With PBEsol, we obtain for CuZn2O3 (Cm) a calculated band gap Eg of 0.00 eV.
With r2SCAN+D3(BJ)-ATM, we obtain for Rh2O3(III)-type In2O3 (+2.25% shear strain between [100] and [001]) a calculated band gap Eg of 1.73 eV. Measurements on unstrained In2O3 (Ia-3) find a band gap of 2.8 eV (indirect).
With PBE, we obtain for PdPtSbBi (P3m1) (+5.4% shear strain between [11-20] and [0001]) a calculated band gap Eg of 0.00 eV.
Calculations on Ta2AsP (Imm2) (+0.5% uniaxial strain along [010]) with PBE yield a calculated band gap Eg of 0.00 eV.
With PBEsol, we obtain for In2PAs (P-4m2) (at 4 GPa) a calculated band gap Eg of 0.15 eV.
With WC, we obtain for MnCoNi6 (P4/mmm) (+4.5% shear strain between [100] and [001]) a calculated band gap Eg of 0.00 eV.
Calculations on CaCdLi10 (P6/mmm) with PBE yield a calculated band gap Eg of 0.00 eV.
With PBE, we obtain for NaCl a calculated band gap Eg of 5.00 eV. In the lab, it shows a band gap of 8.6 eV (298 K).